## HgIn4P4S(11-20) surface (R3m), 4.2 Å film
r²SCAN results
ionization potential (IP): 5.71 eV

## BaPt3(11-20) surface (R-3m), 4.5 Å film
HSEsol+SOC results
ionization potential (IP): 4.74 eV